First-principles data

Calculations on AlGaO3 in #148 with PBEsol yield an average volume per atom of 9.1 Å3/atom.
With vdW-DF-cx, we obtain for a sheet of WMo3SeTe7 in Pm (1 layer) (remark: doubtful: it includes the strain energy of another functional's geometry) an enthalpy of formation of -0.13 eV/atom.
With PBE, we obtain for C2TiV (10-10) in #166 (d_slab = 4.3 Å) a work function of 4.26 eV.
With PET-MAD-S 1.6 (machine-learned potential), we obtain for a free-standing 2D crystal of Ga2InSb3Te9 (remark: doubtful: the cell and its end members may not have kept one structure) a ΔE_mix vs. isostructural 2D InSbTe3 and 2D GaSbTe3 of -0.238 meV atom⁻¹.
Calculations on CdMgSSe (11-20) in #156 (d_slab = 4.2 Å) with r2SCAN yield an electron affinity (EA) of 3.34 eV.
With PBE, we obtain for an aluminum dopant on a silicon site (AlSi) (site 5 of 11) in PbSi11 in #156 (1 out of 44) (remark: doubtful: it includes the strain energy of another functional's geometry) a substitutional energy of 0.22 eV.
Calculations on a mercury dopant on an aluminum site (HgAl) in AlGaIn2O6 in #146 (1 out of 4) with revPBE yield a net spin magnetization integrated over the cell of 1 Bohr magnetons and a maximum site-projected spin moment of 0.164 Bohr magnetons.
Calculations on S5SeTh2 in #6 with r2SCAN+rVV10 yield a harmonic average of the effective mass of holes over crystal directions of 1.209 mₑ.
With r2SCAN, we obtain for a lutetium dopant on a lanthanum site (LuLa) in BCLa in #107 (1 out of 8) a density of states N(E) averaged over approximately EF ± 0.4 eV of 0.192 states/eV per atom.
With PBEsol, we obtain for CoFe2Ni (001) in #63 (d_slab = 6.2 Å) a net spin moment of 2.04 μ_B/atom.
With PET-OMat-S (machine-learned potential), we obtain for a neutral vacant scandium site (VSc) in a sheet of BiGeScTe4 (28-atom cell, μi = μi(pure element)) (remark: doubtful: the cell, or its vacuum, may be too small for this result) an E_f of 3.57 eV.
With PBEsol, we obtain for a zinc dopant on an aluminum site (ZnAl) (next to 3 As and 1 Sb) in Al2AsSb in #160 (1 out of 16) a substitutional energy of 0.63 eV.
Calculations on InNbSi2 (11-20) in #160 (d_slab = 6.9 Å) with PBE yield a work function of 4.50 eV.
With PBE, we obtain for the (110) surface of FeNi2 in I4/mmm (5.3 Å film) a theoretical energy band gap of 0.00 eV.
Calculations on a neutral vacant tin site (VSn) in Cs2I6Sn in #225 (36-atom cell, μi = μi(pure element)) with SevenNet-0 (machine-learned potential) yield an E_f of 4.00 eV.
Calculations on Ti substituting for Cr in CuCrGe2O6 in R3 (1 in 4) with PBE yield an a-axis length of 5.032 angstrom, a cell parameter along the c axis of 14.07 angstrom, an average bond length at the dopant site (6 nearest neighbors) of 2.051 angstrom and a volumetric strain based on volume per atom of 1.172 %.
Experimentally, bulk CuInSe2 (chalcopyrite, I-42d) has a band gap of 1.05 eV (direct). Calculations on the (110) surface of chalcopyrite CuInSe2 in I-42d (10.2 Å film) with PBEsol yield a theoretical minimum direct band gap of 0.546 eV.
Calculations on a slab cut parallel to the (10-10) plane of Fe2Ni (approximately 10 Å thick, {211} in cubic notation, with ruthenium replacing the outermost iron) with PW91 yield a density of states N(E) averaged over approximately EF ± 0.2 eV of 1.264 states/eV per atom, a spin polarization near EF of -25.47 % and a maximum site-projected spin moment of 2.615 Bohr magnetons.
Calculations on a neutral oxygen interstitial (O_{i}) in Al (27-atom cell, μi = μi(pure element)) with PBEsol yield an E_f of -3.63 eV.
Calculations on CdSe5Zn4 (11-20) in #160 (d_slab = 4.1 Å) with PBE yield a surface energy of 0.21 J/m2.
Calculations on a neutral fluorine interstitial (F_{i}) in alpha-cristobalite O2Si in #92 (24 atoms per supercell) with LDA yield a maximum host-atom displacement of 0.542 angstrom.
Calculations on HfO2 (001) in #61 (d_slab = 5.1 Å) with HSE06@PBE yield a VBM depth below vacuum of 8.47 eV.
With PBE+D3(BJ), we obtain for a free-standing 2D crystal of BeCSiTe in #160 (4 layers thick) (remark: doubtful) a work function of 4.93 eV.
Calculations on BiCu2Ga (11-20) in #187 (d_slab = 4.1 Å) with PBEsol yield a surface energy of 0.66 J/m2.